Calculated properties

With HSE06+BSE, we obtain for ZrO2 in P42/nmc a BSE refractive index at 589 nm of 2.245. In experiments on ZrO2 (tetragonal, P42/nmc), the refractive index is 2.05 (film, visible region, approximate).
Calculations on Rh at the Cu position in alpha-CuGaO2 (14.3% Rh doping) with DFT (r2SCAN) yield a M_tot per cell of 0.017 μB and a largest atomic spin magnetic moment of 0.009 μB.
With MS-PBEl, we obtain for Ca2Pd3Sb2 (100) in C2/m (film 5.0 angstroms in thickness) (remark: doubtful: it includes the strain energy of another functional's geometry) an E_surf of 0.72 J/m².
With DFT (r2SCAN), we obtain for Ag3In4Sn in P3m1 a unit-cell edge length a of 3.221 Å and a lattice constant c of 20.30 Å.
Calculations on SnSi6C (010) in Cm (film 3.6 angstroms in thickness) with DFT-PBEsol yield a computed direct band gap of 0.678 eV.
With TM, we obtain for Ba4Au3Zn in Pmm2 an average DOS within approximately ±0.4 eV of the Fermi level of 0.771 states/eV per atom.
Calculations on MgLaAgIn in F-43m with DFT (r2SCAN) yield a unit-cell edge length a of 7.366 Å.
With DFT (r2SCAN), we obtain for BaPd2Ga (10-10) in P6_3/mmc (film 7.6 angstroms in thickness) a workfunction of 3.04 eV.
With DFT (r2SCAN), we obtain for a neutral Sn vacancy (next to 3 Rh) in Mg4IrRhSn2 in P-6m2 (32-atom cell) an average outward movement of the atoms coordinating the defect site of 0.070 Å and a maximum host-atom displacement of 0.221 Å.
With DFT (r2SCAN), we obtain for P at the Pb position (3-fold site) in Pb3O4 in P4_2/mbc (1 of 12 replaced) a substitution energy E_sub of -0.48 eV.
With AM05, we obtain for the (110) surface of cubic Rb3Bi in Fm-3m (15.8 Å film) an E_surf of 0.27 J/m².
With HSE12s, we obtain for Bi at the Ge position (site 1 of 2) in IrPd3Ge2Si2 in Pm (1 of 8 replaced) an average DOS within approximately ±0.4 eV of the Fermi level of 0.214 states/eV per atom.
With DFT (r2SCAN), we obtain for Ta at the Nb position in NbRh2Pt in P4/mmm (1 of 8 replaced) an average DOS within approximately ±0.4 eV of the Fermi level of 0.554 states/eV per atom.
With SG4, we obtain for TiPt7 (100) in I4/mmm (film 3.9 angstroms in thickness) a workfunction of 5.32 eV.
With DFT (r2SCAN), we obtain for a neutral La-on-Pt antisite in LaPt in Cmcm (24-atom cell, La-rich) a defect formation energy of 1.24 eV.
With hybrid DFT (HSE06), we obtain for a neutral Si vacancy (site 3 of 4) in W3Ti5Si8 in Pmm2 (32-atom cell, from the pure elements) (remark: doubtful: it includes the strain energy of another functional's geometry) a defect formation energy of 2.81 eV.